r2SCAN predicts that Cs$_{3}$LiCd$_{2}$F$_{9}$ in P$\bar{3}$m1, #164 has a distance between the nearest cadmium and fluorine atoms of 2.17 Å, a distance between the nearest lithium and fluorine atoms of 2.18 Å and a distance between the nearest cesium and fluorine atoms of 3.07 Å.

r2SCAN gives SrNi$_{2}$Sn$_{2}$ in P4/nmm, #129 an imaginary dielectric function ε$_{2}$ (interband only) at 3 eV of 6.9 and an imaginary dielectric function ε$_{2}$ (interband only) at 5 eV of 5.8.

r2SCAN shifted to the HSE06 gap predicts that Au$_{2}$B$_{2}$SeS$_{3}$ in C2, #5 has a zero-frequency electronic refractive index of 2.97, an optical dielectric constant of 8.83, a real refractive index (589 nm) of 3.25, an optical anisotropy Δn in the long-wavelength limit of 0.281, an optical anisotropy Δn (589 nm) of 0.386 and a lowest photon energy with direct absorption coefficient α$_{dir}$ ≥ 1 μm⁻¹ of 2.77 eV.

r2SCAN gives Mg$_{4}$HfPd$_{5}$ in P4/mmm, #123 an elastic tensor component C$_{11}$ of 101 GPa, an elastic tensor component C$_{12}$ of 75.1 GPa, an elastic tensor component C$_{13}$ of 102 GPa, an elastic tensor component C$_{33}$ of 133 GPa, an elastic tensor component C$_{44}$ of 53.9 GPa and an elastic tensor component C$_{66}$ of 61.3 GPa.